The (11-20) surface of V4InAlC2 (space group P-6m2) (4.4 Å film) was studied in r2SCAN, where its γ_surf equals 2.42 J/m^2. Within BLYP, the (110) surface of Ba4TeI4 (space group C2/m) (9.2 Å film) is found to have an IP of 1.45 eV.